hexagonal UCoAl4 [P-62m, No. 189], uniaxial [0001] strain of +3%; PBEsol; average transverse strain -0.797 %
rhombohedral YSc2In2N5 [R3m, No. 160], uniaxial [0001] strain of +0.5%; r2SCAN; average transverse strain -0.097 %